Calculated properties

- Ga3C in R-3m: BEEF-vdW density of states within about 0.2 eV of the Fermi energy 0.315 states/eV per atom, average Fermi velocity 8.733 10⁵ m/s
- ScRhPt2 in P4/mmm, -2% uniaxial strain along [100]: optB88-vdW volume per atom 15.7 Å³ per atom
- V6IrNi in Pm-3: SCAN density of states within about 0.2 eV of the Fermi energy 0.947 states/eV per atom
- WPt3 in Pm-3m: PBEsol density of states within about 0.2 eV of the Fermi energy 1.594 states/eV per atom, average Fermi velocity 2.894 10⁵ m/s, isotropically averaged Drude plasma energy 5.553 eV, ρ × λ (directional average) 5.441 10⁻¹⁶ Ω m²
- Sr2IrPtN2 in Pmmm: MACE-MPA-0 (machine-learned potential) volume per atom 19.0 Å³ per atom
- LiY2C3O9F in P-6m2: r2SCAN mean high-frequency relative permittivity 3.008, mean long-wavelength refractive index 1.734, Δn (ne − no) -0.185
- VRuRhPt in Pmmm: PBEsol lowest zone-center optical phonon frequency (negative if imaginary) 52.52 cm⁻¹, λep 0.300, electron mean free path λ (300 K) 9.731 nm
- BaCdCu2P2 in P-3m1: LDA density of states within about 0.2 eV of the Fermi energy 0.089 states/eV per atom